DFT results

| Formula | Case | Theory | Remark | E_def(surface) [eV] | Adsorbate distortion energy [eV] | Interaction energy between the deformed adsorbate and the deformed surface [eV] | Dispersion component of the adsorption energy from the nonlocal correlation functional [eV] |
|---|---|---|---|---|---|---|---|
| WF6 adsorbed on the clean Ta(110) surface | molecular adsorption, coverage 0.81 nm⁻² | r2SCAN+rVV10 | at best metastable, as a reacted form is lower in r2SCAN+rVV10 | 0.36 | 2.69 | -5.20 | -0.40 |